Calculated properties

Compound; Symmetry; Theory; N quadrupolar coupling constant CQ (absolute value) [MHz]; max. NQR freq. (N) [MHz]
C10H24N2O4; C2/m, No. 12; r2SCAN+rVV10; 1.20; 0.915